Simulation summary

## individual Br atom on a defect-free, free-standing trigonal prismatic (1H) WSe₂ monolayer, at its landing spot on the sheet
r2SCAN+rVV10 results
remark: within the noise
harmonic wavenumber of the guest with the sheet held still (highest mode): 98 cm-1
harmonic wavenumber of the guest with the sheet held still (2nd highest mode): 11 cm-1
harmonic wavenumber of the guest with the sheet held still (3rd highest mode, negative if imaginary): -11 cm-1